Gd3In (Pm-3m) / r2SCAN / maximum on-site magnetic moment: 7.55 Bohr magnetons / magnetisation μ0M: 2.33 T / absolute value of the spin polarization at EF: 34 % / energy gain of the FM state over the most stable alternative spin configuration: 30 meV per magnetic atom
AgCuHgSnTe4 (I-4), (110) surface / r2SCAN / surface energy per unit area: 0.34 J/m^2
Co₁₂Al₃₆Cl (Cm, monoclinic), nonmagnetic calculation / r2SCAN / ρ_calc: 4.10 g cm⁻³ / E_coh: 4.15 eV/atom / Fermi-level density of states: 0.229 per eV per atom
Ca2Mn2As2O (C2/m), (111) surface / r2SCAN / ionization potential (IP): 3.85 eV
alpha-SnO, (001) face / r²SCAN+rVV10 / surface energy per unit area: 0.27 J/m^2
ZnZr₈N₄ (I4/m, tetragonal), dilute Sb dopant / r2SCAN / solution energy of Sb: -1.95 eV / enthalpy of solution of Sb at saturation: -0.14 eV / change in supercell volume due to one Sb atom: 1.8 Å³
Zr₃SnO₈ (P1, triclinic), nonmagnetic calculation / r2SCAN / mean atomic volume: 11.9 Å³/atom
Bi8SnSi7O28 (Cm) / r²SCANh / theoretical E_gap with SO coupling: 2.80 eV / ρ_calc: 6.53 g cm⁻³ / formation energy with respect to competing phases: 93 meV/atom
AgHg₂AlSe₄ (I-42m, tetragonal), (001) face / r²SCAN+rVV10 / electron affinity (semilocal DFT): 4.99 eV / ionization potential (semilocal DFT): 5.49 eV
Co3Ga4(PO4)6 (P-1) / r²SCAN+U (remark: without LO-TO splitting) / ω_max(Γ): 1227 cm-1
Mo2Ni3Si (P63/mmc) / r2SCAN / ρ_calc: 9.12 g cm⁻³ / formation energy with respect to competing phases: 7 meV/atom / E_coh: 5.31 eV/atom / Fermi-level density of states: 0.70 per eV per atom
La₃Re₂O₉ (P-1, triclinic) / r2SCAN / magnetic moment per atom: 0.00 μB/atom